{"formula": "SnAgCuS2Se", "sg": "P21", "xc": "r²SCAN", "Ag2SnS2Se–Cu2SnS2Se mixing energy (Cmc21 endmembers as reference) [meV per atom]": -1.212}